Computed values

PBEsol+DMFT predicts that rhombohedral LaNiO3 has a largest lasting moment of a d shell in the paramagnet of 0.576 μB and a largest instantaneous moment of a d shell of 1.357 μB.
r2SCAN+rVV10 gives a (100)-oriented surface of BeCd3S4 (space group I-42m) (11.2 Å film) an electron affinity of 5.29 eV.
r²SCAN predicts that ordered BeGeP0.5As1.5 (space group C2) has a hole mass (harmonic mean over directions) of 0.205 m_e, a shear modulus (Hill average) of 60.97 GPa, a Young's modulus (Hill average) of 146.1 GPa, a Poisson's ratio (Hill average) of 0.198, a longitudinal speed of sound in a polycrystal of 5.977 km/s and a transverse speed of sound in a polycrystal of 3.668 km/s.
PBEsol gives a neutral In vacancy (site 3 of 3) in Ag2In (space group P-6m2) (48-atom cell) (remark: doubtful) a density of states within about 0.4 eV of the Fermi level of 0.249 states/eV per atom.
r2SCAN+SOC gives the (001) surface of Pd4As (space group P-421c) (11.3 Å film) a work function of 4.72 eV.
PBEsol predicts that a (100)-oriented surface of plutonium oxybromide (space group P4/nmm) (8.1 Å film) has a largest spin moment on one atom of 4.269 μB.
rev-vdW-DF2 gives As(S) (site 4 of 4) in TaWS4 (space group R3m) (1 in 16) (remark: doubtful: it includes the strain energy of another functional's geometry) a substitution energy of 2.55 eV.
PBEsol gives the (110) surface of BaCa3Ge2 (space group Pmc21) (8.6 Å film) an electron affinity of 2.25 eV.
HSE06 gives neutral V(Ta) (4-fold site) in T2-Ta5B2Si (32-atom cell, from the pure elements) (remark: doubtful: it includes the strain energy of another functional's geometry) a defect formation energy of 3.25 eV.
AM05 gives a neutral Au vacancy (14-fold site) in Mg2Au4CuSn (space group R-3m) (32-atom cell, from the pure elements) (remark: doubtful: it includes the strain energy of another functional's geometry) a defect formation energy of 0.84 eV.
r²SCAN gives Rb2WClBr5 (space group I4mm) a density of states within about 0.4 eV of the Fermi level of 0.821 states/eV per atom.
r²SCAN gives Mn2VCo4Ga (space group Amm2) (remark: doubtful) a density of states within about 0.4 eV of the Fermi level of 0.394 states/eV per atom, a spin polarisation near the Fermi level of 51.78 %, a largest spin moment on one atom of 3.377 μB and an energy of mixing from Mn3Co4Ga and V3Co4Ga in the I4/mmm structure of -66.87 meV/atom.
PBEsol predicts that Ba2SrLa4O9 (space group R3) has a volume of 18.8 Å³/atom.
rVV10 gives a nanosheet of thiodithiazyl dichloride (space group P21) (3 layers) a cleavage energy of 0.37 J/m2.
mBEEF gives a (010)-oriented surface of SrTeF6 (space group C2/m) (9.5 Å film) (remark: doubtful: it includes the strain energy of another functional's geometry) a surface energy of 0.47 J/m2.
LDA gives neutral Sr(Pt) in Sr6IrPt (space group P-31c) (32-atom cell, from the pure elements) (remark: doubtful: it includes the strain energy of another functional's geometry) a defect formation energy of 2.06 eV.
HSE06 predicts that Ta(Sc) in ScAg2Sb (space group P4/mmm) (1 in 8) (remark: doubtful) has a substitution energy of 2.84 eV.
HSE06 gives In(Al) (3-fold site) in IrAl3 (space group P63/mmc) (16.7% In) a density of states within about 0.4 eV of the Fermi level of 0.191 states/eV per atom.
TASK predicts that Cl substituting for O in Ba2IrO4 (space group P4/mmm) (1 in 16) (remark: not the ground state) has a net spin moment of the cell of 11 μB and a largest spin moment on one atom of 1.756 μB.
r2SCAN+D3(BJ) predicts that BeHg3Zn2Te6 (space group Cm) has a calculated widest gap near the Fermi level of 0.695 eV and a calculated gap between filled and empty levels of 0.695 eV.
BEEF-vdW gives a (010)-oriented surface of Ca3Ga2Ge2 (space group Immm) (11.1 Å film) a density of states within about 0.2 eV of the Fermi level of 0.428 states/eV per atom.
HSEsol gives a nanosheet of HfVSnS6 (space group Cm) (1 layer) an ionization energy of 6.93 eV.
MACE-MPA-0 (machine-learned potential) gives Sr2PtZn (space group P21/m) a volume of 29.1 Å³/atom.
BEEF-vdW predicts that ordered Mg0.5Cd0.25Hg0.25Se (space group I-42m) has a shear modulus (Hill average) of 14.59 GPa, a Young's modulus (Hill average) of 39.19 GPa, an elastic constant C11 of 53.92 GPa and an elastic constant C12 of 36.53 GPa.